Computed values

| Formula | System | Functional | Remark | ²⁹Si a_iso [MHz] | Anisotropic part b of the silicon-29 hyperfine interaction (where A∥ = a + 2b) [MHz] |
|---|---|---|---|---|---|
| c-Si | C interstitial, charge +1, spin 1/2, about C2v symmetry, nucleus: Si with 4 Si at 2.35 to 2.36 Å, 7.02 Å from the atom with the most spin, mean of 4 alike | DD-PBE0 on HSE06 geometries | the isotropic part lacks core polarization | -3.29 | -0.86 |